Crystal, Space group, System, Functional, Remark, Result
the gas-phase reaction WOF4(AsH3) → WOF4 + AsH3, -, -, ωB97M(2)//PBE0-D3(BJ), this method missed its lab check, bond-breaking enthalpy at 298 K 39.2 kJ mol⁻¹
gas-phase dissociative ionization e⁻ + BHMe → BH + CH3⁺ + 2 e⁻, -, -, CCSD(T)//ωB97X-D3(BJ), not checked against measurements, 0 K thermochemical threshold energy 13.23 eV
uncovered (010) face of NiSi in the Pnma axis convention where b is the smallest lattice constant, -, "etch step CHF3(g) → CHF2 (on 1 Si) + F (on 1 Si) (CHF3 breaking its C-F bond), 1.13 nm² cell", r²SCAN+rVV10, "a structure isn't fully relaxed; the surface is metastable, as it has a lower form", ΔE_ZPE for the barrier measured from the adsorbed state -0.07 eV; ZPVE correction to the saddle-point energy relative to isolated reactants -0.06 eV
bare α-Al2O3(0001) slab, -, "ordered monolayer of C6H6O (R-OH → RO* + H*, R = phenyl, H* on a surface anion), 3.41 molecules per nm², 2 per cell", optB88-vdW on rev-vdW-DF2 geometries, this kind of calculation missed its lab check; such changes were mostly too negative, coating-induced work function change Δφ from the vacuum level shift under flat-band conditions 0.10 eV
a-Si2N2O with mixed termination (1.7 NH2 + 3.4 OH + 3.4 NH per nm²), -, "reaction MoF6 → MoF5* + F* (opening one of the surface's Si-N bonds), 1.18 nm² cell", HSE06-D3(BJ)//r²SCAN+rVV10, not checked against measurements; its edge-sharing tetrahedra may be unusually reactive; one patch of a glass that a learned potential made; the slab has a lower form, "reaction energy with the products still adsorbed, referenced to the separated reactants -1.57 eV"
fluorinated m-HfO2(-111) with 18.3 F/nm², -, "reaction Hf* + 4 F* → Hf vacancy + HfF4(g) at a top Hf atom (originally bonded to already come out onto the surface, 6.3 Å from its site, and has 6 F), in a rebuilt form of the surface, 1.31 nm² cell", r²SCAN+rVV10, "not checked against measurements; the surface has many rebuilt forms, and lower ones may exist; the surface is metastable, as it has a lower form", energy change on desorption of the etch product 2.85 eV
Si(001) with an overlayer of Si3N4, -, Si atom (bonded to 1 N at 1.87 Å and 3 Si at 2.35 to 2.43 Å; 1.9 Å from the defect's centre; 2.3 Å into the Si from the interface) at an N dangling bond (backed by two Si) (charge +1; 0.7 Å into the Si from the interface) in a stack, DFT-HSE06, one small model of the interface, IAO atomic charge of silicon in the electronic ground state 0.32 e
alpha-germanium selenide, -, substitutional F impurity at the Se site, DFT-HSE06, -, dNN(F–Ge) at q = +1 2.01 Å; magnitude of the F displacement from its lattice site for defect charge +1 0.80 Å; dNN(F–Ge) at q = -1 1.83 Å; magnitude of the F displacement from its lattice site for defect charge -1 1.10 Å
an extra Ru atom in amorphous HfAl2O5, -, "charge +1, Fermi level at mid-gap, mean over cells' lowest sites", DFT-r2SCAN, not checked against measurements; a learned potential made the glass; the glass settled further in some cells, E_sol vs. bulk Ru 3.21 eV; solution energy with a gas-phase Ru atom as reference -3.06 eV
a free-standing (110) film of 6 cation layers cut from tetragonal (P42/nmc) ZrO2, -, "indexed on a 3.6 × 3.6 × 5.2 Å cell, at +3% biaxial strain, bare, held to its symmetry", one-shot HSE06 on r²SCAN+rVV10 orbitals and geometries, not checked against measurements; keeps its phase only while its symmetry is held, "surface energy (mean of both faces, relative to the equally strained crystal) 1.99 J m⁻²; relative energy (unstrained monoclinic P21/c bulk taken as zero) 753.2 meV per cation"
the aqueous equilibrium [Cu(NH3)3(H2O)2]²⁺ + NH3 ⇌ [Cu(NH3)4(H2O)]²⁺ + H2O, -, -, PBE0-D3(BJ)/SMD//B3LYP-D4 with 12 explicit outer waters, the same calculation in ωB97M-V/SMD missed its lab check; the method's mean absolute error on like measurements is 2.2 log units, common logarithm of the equilibrium binding constant at 25 °C 2.0
non-crystalline SiO2 with 4.1 surface OH groups per square nanometer, -, "reaction O-H* + RuO4 → O-RuO3(OH)* at a full inhibitor layer of (dimethylamino)trimethylsilane (bound by SiMe3(NMe2) + H* → SiC3H9* + C2H7N; 2.8 per nm²), less one molecule per cell,, 1.45 nm² cell, gas at 10 Pa", transition-state theory on HSE06-D3(BJ)//r²SCAN+rVV10, not checked against measurements; one patch of a glass that a learned potential made; the slab has a lower form; with estimated vibrations, "lg(k/s⁻¹) for the reaction starting from the adsorbed state, 250 °C -3.4"
the aqueous cleavage of the Ge-Si bond of Ge(OSiH3)3-SiH3 (a cluster model of SiGe under its native oxide) by OH⁻, -, "3 further explicit waters, etchant at 1 mol/L, associative path", PBE0-D3(BJ)/SMD//B3LYP-D4, this method missed its lab check, "Gibbs free energy of the reactant complex relative to the separated reactants at 25 °C 39.2 kJ mol⁻¹; G(first intermediate, adduct) − G(separated reactants) at 25 °C -4.1 kJ mol⁻¹; Gibbs free energy of TS2 (Ge–Si bond cleavage) relative to the separated reactants at 25 °C 94.9 kJ mol⁻¹; ΔG(IM2) relative to isolated reactants (bond cleaved, new group on central atom, T = 25 °C) 90.1 kJ mol⁻¹; ΔG(TS3, H transfer) vs. separated reactants at 25 °C 86.9 kJ mol⁻¹; ΔG of the product complex vs. separated reactants (25 °C) -28.7 kJ mol⁻¹"
diamond cubic Si, Fd-3m, "Li on Si's site, charge -1, 2 unpaired electrons", DFT-r2SCAN, "rough, as its electronic state depends on the k-points", Li displacement from the ideal lattice site 0.03 Å
the gas-phase reaction Ni(vtms)(CO)3 → Ni(vtms)(CO)2 + CO, -, vtms: vinyltrimethylsilane, ωB97M-V//PBE0-D3(BJ), this method missed its lab check, bond-breaking enthalpy at 298 K 53.5 kJ mol⁻¹; Gibbs free energy change of the reaction at 298 K and 1 bar 8 kJ mol⁻¹; Gibbs free energy change of the reaction at 500 K and 1 bar -23 kJ mol⁻¹; Gibbs free energy change of the reaction at 700 K and 1 bar -54 kJ mol⁻¹
tetragonal Zr2Ir intermetallic, I4/mcm, r2SCAN structure, LAK + Boltzmann transport with a constant mean free path, the same calculation in r2SCAN missed its lab check; the lattice has imaginary phonons at 295 K in one or more functionals; the mean Hall coefficient's sign depends on the scattering that is assumed, "weak-field ordinary Hall coefficient at 295 K with the magnetic field along the a axis -0.113 ×10⁻¹⁰ m³/C; low-field ordinary Hall coeff. (295 K, B ∥ c, n-type negative) -1.83 ×10⁻¹⁰ m³/C; orientationally averaged weak-field ordinary Hall coefficient at 295 K -0.685 ×10⁻¹⁰ m³/C"
gaseous InCl2(OSiH3)⁻, -, "doublet, anion of: dichloro(siloxo)indium", ωB97X-D3(BJ), -, charge on the In atom from Hirshfeld population analysis (HPA) 0.33 e; Hirshfeld charge per Cl atom -0.40 e; Hirshfeld charge on the siloxo ligand -0.53 e; unpaired spin population on indium from Hirshfeld analysis 0.70; Hirshfeld spin population on each Cl atom 0.10; Hirshfeld spin population on the siloxo ligand 0.08
interstitial S at the asymmetric 52.2° grain boundary (3 -4 0)/(2 -11 10) (Σ75) in fcc Cu, -, "site ranked 9 of 62 from the most stable by a learned potential, 1.04 solute atoms per nm²", DFT-r2SCAN, not checked against measurements; the solute changed the boundary's structure, E_seg relative to the most stable site in bulk Cu (negative if bound) -0.82 eV
"freestanding HfO2 membrane with (011) faces and 8 cation layers, derived from the polar oIII polymorph (Pca2_1)", -, "polar axis c, at -3% biaxial strain, bare", r²SCAN on r²SCAN+rVV10 geometries, not checked against measurements, total energy of the uncleaved crystal at matching strain relative to that of undeformed monoclinic bulk (space group P21/c) 153.5 meV per cation
wurtzite-structure AlN, -, (0001) film at -3% biaxial strain, DFT-PBEsol, not checked against measurements, c-axis longitudinal speed of sound under open-circuit conditions 11.57 km/s
one I-for-Si substitution 0.4 Å deep in NbSi2(10-12) with Si termination, -, I relaxes off the site, rev-vdW-DF2, -, I height above the topmost atoms of the clean surface 0.45 Å; off-site displacement of I 0.94 Å; distance between I and the closest Nb atom 2.88 Å; distance between I and the closest Si atom 3.29 Å; Bader charge on I -0.42 e; maximum host-atom displacement 0.13 Å
bixbyite In2O3, Ia-3, "vacancy of In next to interstitial H, charge -1, spin 1/2, on the In site with 6 O at a mean 2.19 Å, about C1 symmetry, nucleus: In with 6 O at 2.13 to 2.26 Å, 4.77 Å from the atom with the most spin", PBEsol on HSE06 geometries, this charge is never the stable one, ¹¹⁵In nuclear quadrupole coupling constant -88.7 MHz; spin density integrated over the atom's Voronoi cell 0.002 electrons
(110)-oriented RhAl with Al(N(CH3)2)3Cl adsorbed on its Al/Rh-terminated surface, -, -, RPBE//rev-vdW-DF2, the same calculation in rev-vdW-DF2 missed its lab check, E_f [Al(s)/CH4(g)/NH3(g)/HCl(g)/H2(g) references] 5.45 eV
gaseous AlMe3(NMe3)⁺, -, "doublet, cation of: trimethyl(trimethylamine)aluminium", ωB97X-D3(BJ), -, zero point energy (ZPE) 6.267 eV
[RuF2(OH)2(H2O)2](aq) + HF(aq) = [RuF3(OH)(H2O)2](aq) + H2O, -, -, PBE0-D3(BJ)/SMD//B3LYP-D4 with no outer waters, "not checked against measurements, and ωB97M-V/SMD's mean absolute error on binding constants is 8.1 log units", decimal logarithm of the equilibrium constant K at 25 °C 2.9
MoO2Cl2 adsorbed on Mo(110) precovered with 10.7 O per nm², -, 1.12 nm² cell, rev-vdW-DF2, "the layer rearranges into a higher form than its reference, and a lower one may exist; an adsorbed state may be short-lived; it may split as it lands; the layer has a lower arrangement that the search missed", "shortest Mo_ads–Mo_surf distance 2.55 Å; nearest surface Mo distance from adsorbate Cl 2.59 Å; nearest surface Mo distance from adsorbate O 2.03 Å; r_max(Mo–Cl), adsorbate-internal bonds 2.48 Å; r_max(Mo–O), adsorbate-internal bonds 2.11 Å"
splitting of surface-bound SiHCl3 into surface-bound SiCl3 and H on the Co/Si-terminated (100) face of CoSi already carrying 7.7 adsorbed oxygen atoms per square nanometer, -, 1.17 nm² cell, harmonic transition-state theory on rev-vdW-DF2, "this method missed its lab check on clean surfaces' barriers; the surface itself rearranges; the layer rearranges into a lower form than its reference; an adsorbed state may be short-lived; it may split as it lands; the layer has a lower arrangement that the search missed; counts from the reactant's rearranged layer; the barrier may be too low, as DFT didn't follow the whole path", log₁₀ of the forward rate constant kf (s⁻¹) at 200 °C 10.2; log₁₀ of the forward rate constant kf (s⁻¹) at 300 °C 10.6; log₁₀ of the forward rate constant kf (s⁻¹) at 400 °C 10.9
"fragmentation of surface-bound CHCCCHC into surface-bound CHCC and CHC on the Si-terminated (021) plane of C49-type TiSi2 (a shortest, b longest)", -, -, harmonic transition-state theory on optB88-vdW//rev-vdW-DF2, the same calculation in rev-vdW-DF2 missed its lab check on barriers; the surface itself rearranges, log₁₀ of the forward rate constant kf (s⁻¹) at 200 °C 2.1; log₁₀ of the forward rate constant kf (s⁻¹) at 300 °C 4.2; log₁₀ of the forward rate constant kf (s⁻¹) at 400 °C 5.6
oxygen vacancy in amorphous indium–gallium–zinc oxide (In:Ga:Zn atomic ratio 2:1:3), -, 162-atom sample no. 1, DFT-r2SCAN, a learned potential made the glass; not checked against measurements; corrected for the glass's own relaxation, "migration energy for long-range transport measured from the global-minimum site, charge state +2 1.77 eV"
Al, Fm-3m, "randomly placed interstitial B atoms, 2.9 per 100 lattice sites, atoms at rest, averaged over directions", r²SCAN + Kubo-Greenwood on PBEsol geometries, not checked against measurements, residual electrical resistivity 8.0 micro-ohm cm; specific residual resistivity of the defects ρ0/c 2.8 μΩ cm per % of sites
"loss of one H atom from adsorbed CH3N to the W(110) surface, leaving CH2N* and H*", -, -, r²SCAN+rVV10//rev-vdW-DF2, not checked against measurements, reaction energy with each species adsorbed separately -0.30 eV
gas-phase addition reaction of MoOF4 with SiH4 giving MoH(SiH3O)F4, -, -, r²SCAN-D4//ωB97X-D3(BJ), not checked against measurements, enthalpic barrier at 298 K from infinitely separated reactants along the singlet reaction path 121.8 kJ mol⁻¹